{"compound": "Sc8CdAg3", "space_group": "C2/m", "method": "DFT (LDA)", "remark": "doubtful: it includes the strain energy of another functional's geometry", "energy of mixing ΔE_mix (reference states: Sc2Cd and Sc2Ag, both in space group I4/mmm) [meV per atom]": 10.80}